ordered Sb2Se0.5S0.5 (P-3m1) | vdW-DF | formation energy from the elements: -0.13 eV atom⁻¹
SnSiO4 (P21) | DFT (PBEsol) | calculated lowest direct bandgap: 2.621 eV
ordered Ta0.5Nb0.5P (P3m1) | PET-OMat-S (machine-learned potential) | formation energy from the elements: -0.10 eV atom⁻¹
tetragonal barium titanate, biaxially strained by +0.8% in the (100) plane | PBE+U (remark: doubtful) | strain-induced change in total energy: 1.430 meV/atom | mean biaxial stress (tension positive): 2.172 GPa
Al5NP2As2 (R3m) | HSE03 | calculated lowest direct bandgap: 0.549 eV
B20 cobalt monosilicide (P213), biaxially strained by -0.5% in the (001) plane | PET-OMAD-S (machine-learned potential) | strain-induced change in total energy: 0.698 meV/atom | mean biaxial stress (tension positive): -2.129 GPa
GaSc6AlN8 (Pmm2) | DFT (PBE) | atomic volume: 11.0 Å³/atom
MnFeTi2O6 (R3) | DFT (PBEsol) | atomic volume: 10.1 Å³/atom